Calculations on HCO⁻ formation by electron attachment to gas-phase HCHO with loss of a neutral hydrogen atom with r2SCAN-D4//ωB97X-D3(BJ) (remark: not checked against measurements) yield a thermodynamic threshold (T = 0 K) of 3.34 eV. Calculations on the gas-phase dissociative ionization e⁻ + Hthd → (CH3)3CC(O)CHC(OH)C(CH2)(CH3)2 + H⁺ + 2 e⁻ (parent molecule: 2,2,6,6-tetramethyl-3,5-heptanedione (enol)) with r2SCAN-D4//ωB97X-D3(BJ) yield a thermodynamic threshold (T = 0 K) of 17.72 eV. Calculations on the formation of the Cu(OH)⁺/OH⁻ ion pair in electron collisions with free Cu(OH)2 molecules with B2GP-PLYP-D3(BJ)//ωB97X-D3(BJ) (remark: not checked against measurements) yield a thermodynamic threshold (T = 0 K) of 9.99 eV. With B2GP-PLYP-D3(BJ)//ωB97X-D3(BJ), we obtain for the gas-phase dissociative electron attachment e⁻ + AlEt3 → AlEt2 + C2H5⁻ (remark: not checked against measurements) a thermodynamic threshold (T = 0 K) of 3.54 eV. With ωB97M-V//ωB97X-D3(BJ), we obtain for the loss of Br⁻ from GeFBr3 on gas-phase electron attachment to leave neutral GeFBr2 (remark: not checked against measurements) a thermodynamic threshold (T = 0 K) of -0.16 eV. Calculations on the dissociative (e,2e) reaction of gas-phase GeO yielding Ge⁺ and atomic O with ωB97M-V//ωB97X-D3(BJ) (remark: not checked against measurements) yield a thermodynamic threshold (T = 0 K) of 14.28 eV. With B2GP-PLYP-D3(BJ)//ωB97X-D3(BJ), we obtain for dissociative electron ionisation of an isolated Te(NCO)2 molecule into Te(NCO)⁺, neutral NCO and 2 outgoing electrons (remark: not checked against measurements) a thermodynamic threshold (T = 0 K) of 11.26 eV. With r2SCAN-D4//ωB97X-D3(BJ), we obtain for dissociative electron ionisation of an isolated MoF5(NCO) molecule into MoF5⁺, neutral NCO and 2 outgoing electrons (remark: not checked against measurements) a thermodynamic threshold (T = 0 K) of 12.52 eV. Calculations on the gas-phase dissociative ionization e⁻ + ZnEt(SMe) → ZnEt⁺ + SMe + 2 e⁻ with r2SCAN-D4//ωB97X-D3(BJ) (remark: not checked against measurements) yield a thermodynamic threshold (T = 0 K) of 10.32 eV. Calculations on the gas-phase ion-pair formation e⁻ + ReBr4 → ReBr3⁺ + Br⁻ + e⁻ with CCSD(T)//ωB97X-D3(BJ) (remark: not checked against measurements) yield a thermodynamic threshold (T = 0 K) of 7.36 eV. With r2SCAN-D4//ωB97X-D3(BJ), we obtain for the gas-phase dissociative electron attachment e⁻ + Ni(acac)2 → Ni(acac) + acac⁻ (acac: acetylacetonato) (remark: not checked against measurements; a ground state's spin is unsure) a thermodynamic threshold (T = 0 K) of 1.40 eV. With CCSD(T)//ωB97X-D3(BJ), we obtain for the gas-phase dissociative ionization e⁻ + Te(NCO)2 → Te(NCO) + NCO⁺ + 2 e⁻ (remark: not checked against measurements) a thermodynamic threshold (T = 0 K) of 14.21 eV. Calculations on the gas-phase dissociative electron attachment e⁻ + SiEt2Cl → SiEtCl⁻ + C2H5 with CCSD(T)//ωB97X-D3(BJ) (remark: not checked against measurements) yield a thermodynamic threshold (T = 0 K) of 1.33 eV. Calculations on the gas-phase dissociative ionization e⁻ + Nb(OEt)5 → Nb(OEt)4 + OEt⁺ (rearranged) + 2 e⁻ with PBE0-D3(BJ)//ωB97X-D3(BJ) (remark: not checked against measurements) yield a thermodynamic threshold (T = 0 K) of 10.06 eV. With PBE0-D3(BJ)//ωB97X-D3(BJ), we obtain for the gas-phase dissociative electron attachment e⁻ + GeCl3(OEt) → GeCl3 + OEt⁻ (remark: not checked against measurements) a thermodynamic threshold (T = 0 K) of 1.94 eV. Calculations on the loss of O⁻ from ZrOF2 on gas-phase electron attachment to leave neutral ZrF2 with r2SCAN-D4//ωB97X-D3(BJ) (remark: not checked against measurements; a ground state's spin is unsure) yield a thermodynamic threshold (T = 0 K) of 5.98 eV.